RuCl2(OH)⁻ formation by gas-phase elimination of atomic Cl from RuCl3(OH)⁻
functional: ωB97M-V//ωB97X-D3(BJ)
remark: not checked against measurements
ΔE_diss(0 K): 3.34 eV

gas-phase dissociation ZrCl4(PMe3)⁺ → ZrCl4 + PMe3⁺
functional: ωB97M-V//ωB97X-D3(BJ)
remark: not checked against measurements
ΔE_diss(0 K): 0.36 eV

gas-phase dissociation GeF4(OH2)⁺ (in loosely held pieces) → GeF3(OH2) + F⁺
functional: ωB97M-V//ωB97X-D3(BJ)
remark: not checked against measurements; DFT may falsely share the charge between the ion's pieces
ΔE_diss(0 K): 10.66 eV

gas-phase reaction GeH(NH2)2⁻ → Ge(NH2)2 + H⁻
functional: ωB97M-V//ωB97X-D3(BJ)
remark: not checked against measurements
ΔE_diss(0 K): 1.79 eV

gas-phase dissociation Ti(C5Me5)(OMe)⁻ → Ti(OMe)⁻ + C5Me5
functional: ωB97M-V//ωB97X-D3(BJ)
remark: not checked against measurements; a ground state's spin is unsure; more diffuse functions might bind the anion more
ΔE_diss(0 K): 3.68 eV

the gas-phase dissociation MoCl2(PMe3)⁺ → MoCl(PMe3) + Cl⁺
functional: ωB97M-V//ωB97X-D3(BJ)
remark: not checked against measurements
ΔE_diss(0 K): 10.21 eV

gas-phase formation of H⁻ and CH2Cl from the loosely held adduct CH3Cl⁻
functional: ωB97M-V//ωB97X-D3(BJ)
remark: not checked against measurements
ΔE_diss(0 K): 3.59 eV

gas-phase dissociation Mo(CO)(PMe3)⁻ → Mo(PMe3)⁻ + CO
functional: ωB97M-V//ωB97X-D3(BJ)
remark: not checked against measurements; far from the other functionals; a ground state's spin is unsure; spin-contaminated
ΔE_diss(0 K): 1.74 eV